First-principles data

La2Ni5C3 (space group P4/mbm) by r2SCAN meta-GGA -> density of states at the Fermi level 0.23 per eV per atom